First-principles data

r2SCAN+rVV10 run on Cd2BeTe3 [Cc] finished: density = 5.71 g/cm³, energy above competing phases = 20 meV/atom, cohesive energy = 2.82 eV/atom
r2SCAN+rVV10 run on ZrSn2O6 [P21/c] finished: density = 6.45 g/cm³, energy above competing phases = 28 meV/atom, cohesive energy = 5.88 eV/atom
r2SCAN+rVV10 run on Cu3Mg3MnO8 [C2/m] finished: density = 4.97 g/cm³, energy above competing phases = 68 meV/atom, cohesive energy = 4.85 eV/atom
r2SCAN+rVV10 run on La3CuO5 [P2_1/m] finished: density = 6.01 g/cm³, energy above competing phases = 48 meV/atom, cohesive energy = 6.62 eV/atom
r2SCAN+rVV10 run on LaCo2As3 [Cmcm] finished: density = 7.60 g/cm³, energy above competing phases = 159 meV/atom, cohesive energy = 4.50 eV/atom, states at Fermi level = 0.42 per eV per atom
DFT-r2SCAN run on Ba2SrGe2 [Pm], non-spin-polarized finished: density = 4.79 g/cm³, cohesive energy = 3.36 eV/atom, states at Fermi level = 0.147 per eV per atom
r2SCAN+U+rVV10 run on MnGeO3(TeO3) [P3] finished: density = 5.91 g/cm³, energy above competing phases = 102 meV/atom
r2SCAN+rVV10 run on VTeF [P2/m] finished: density = 5.70 g/cm³, energy above competing phases = 43 meV/atom, cohesive energy = 4.53 eV/atom, states at Fermi level = 0.27 per eV per atom